| compound | space group | functional | mean interatomic distance between lithium and its 10 nearest neighbouring atoms [angstrom] |
|---|---|---|---|
| HfLi4Hg | C2/m | DFT (PBEsol) | 2.914 |